Simulation summary

Compound; Symmetry; System; Theory; Remark; Result
bare Si(100), with buckled dimers (p(2×2)); -; "C atom (bonded to H, 2 C and Ru; one of 9 alike) of intact adsorbed RuCp2, coverage 0.85 per nm²"; r2SCAN+rVV10; partly dissociated, with a bond stretched by over 18%; "bond length d(C-H) 1.08 Å; shortest C-C bond distance 1.42 Å; upper end of the C–C bond-length range 1.43 Å; bond length d(C-Ru) 2.23 Å; vertical offset Δz from the highest non-H atom of the pre-adsorption surface 2.1 Å"
SiFI2⁺ + Br + 2e⁻ channel in electron ionization of gaseous SiFBrI2; -; -; B2GP-PLYP-D3(BJ)//ωB97X-D3(BJ); not checked against measurements; thermochemical onset at 0 K 11.25 eV
TiSi2; Fddd; Ag-for-Ti substitution, rich limits set by the pure elements or spontaneous vacancies, ignoring other compounds; PBEsol on r2SCAN geometries; not checked against measurements; "E_sol(Ag), Ti-rich, μ_Ag = E_bulk(Ag) 3.42 eV; E_sol(Ag), Si-rich, μ_Ag = E_bulk(Ag) 1.41 eV"
TS for gas-phase activation of CH3CH2I by PtCl2(CO) via oxidative addition to form Pt(C2H5)Cl2I(CO); -; singlet path; ωB97X-D3(BJ); -; "distance between the C and I atoms of the bond being broken 2.70 Å; Mayer bond order of the breaking C–I bond 0.49; length of the developing platinum–carbon bond 2.45 Å; Pt–C Mayer bond order (forming bond) 0.42; length of the developing platinum–iodine bond 2.54 Å; Pt–I Mayer bond order (forming bond) 0.70"
polar tetragonal (P4mm) PbTiO3(001) slab between the (001) faces of two short-circuited vanadium electrodes; -; 16 cation planes thick, ending in TiO2 below and PbO above, bcc V strained to fit the film, abrupt single-domain model, polarized toward the top interface; LDA on r2SCAN+rVV10 geometries; "the same calculation in HSE06 missed its lab check; the electrode is strained by up to 7.9%; carriers spilled into the film in r2SCAN+rVV10, so barriers and fields reflect a pinned band edge, not the interface"; "n-type SBH (polarization away from the interface) -0.07 eV; n-type Schottky barrier with polarisation pointing towards the interface 0.01 eV; hole SBH at the interface on the tail side of the polarization vector 1.73 eV; p-type Schottky barrier with polarisation pointing towards the interface 1.66 eV"
C2H5-covered Al/Ir-terminated IrAl(110); -; 1.02 nm² cell; rev-vdW-DF2; a forced packing, past saturation; "φ (coverage 9.8 nm⁻²) 3.91 eV; average net Bader charge on each adsorbate at 9.8 nm^-2 -0.27 e"
SiHCH3(ads) → SiCH3(ads) + H(ads) on TiSi(210) (Si termination, b < c < a setting); -; -; harmonic transition-state theory on optB88-vdW//rev-vdW-DF2; the same calculation in rev-vdW-DF2 missed its lab check on barriers; "log10 of the forward rate constant in s⁻¹ at 200 °C 7.6; log10 of the forward rate constant in s⁻¹ at 300 °C 8.7; log10 of the forward rate constant in s⁻¹ at 400 °C 9.4; log10 of the site-normalized backward rate constant in s⁻¹ at unit coverages, 300 °C 12.3"
AlH3(N(CH3)3) adsorbed on Al-terminated Al3Ta(110); -; -; rev-vdW-DF2; -; "zero-point energy change on adsorption (ΔZPE) 0.02 eV; q_Bader(ads) -0.89 e; ΔΦ upon adsorption (1 adsorbate per 1.4 nm²) -0.99 eV; highest adsorbate normal-mode frequency (harmonic approximation) 3056 cm⁻¹"
amorphous In2O3; -; "O atom (of a hydroxyl; neighbours In at 2.25 Å (which has 5 O), In at 2.30 Å (6 O), In at 2.35 Å (6 O); H at 0.996 Å; 1.0 Å from the defect) at interstitial H (charge +1; as a hydroxyl; nearest metals In at 2.6 Å, In at 2.6 Å, In at 2.9 Å, In at 3.0 Å and In at 3.2 Å)"; r²SCAN; "not checked against measurements; a learned potential made the glass; without the cell's charged background, about 0.2 eV higher per unit of positive charge; with the core hole its sign may differ"; "initial-state O 1s core-level shift (CLS) from the mean O binding energy in the defect-free film 0.83 eV; initial-state O 1s core-level binding energy shift relative to the same atom in the defect-free structure 1.20 eV"
HBr adsorbate on a bare m-ZrO2(-111) slab; -; coverage 0.75 per nm², reacted: split into Br (on Zr) and H (on O), 1 Br-H bond opened; ωB97M-V//r2SCAN+rVV10; "not checked against measurements; other products may be lower"; reactive adsorption energy from the gas (negative if exothermic) -2.33 eV
initially clean a-HfO2 after O → 2 F exchange at 10.0 O sites per nm²; -; reaction O(surface) + F2(g) → 2 F(surface) + 1/2 O2(g), 1.20 nm² cell; r2SCAN+rVV10; "not checked against measurements; a rebuilt layer, which a real surface needn't reach; one patch of a glass that a learned potential made; the slab may be too thin"; mean reaction energy between zero coverage and this coverage -4.95 eV
beta-Si3N4; -; Os-for-Si substitution, net spin 1 μB at charge -5 and 0 μB at charge -6; HISS; "an unsure charge correction; such values missed their lab check"; "vertical photoionization energy for electron emission from charge state -6 1.23 eV; E_em^vert (h⁺ capture, initial q = -6) 5.40 eV"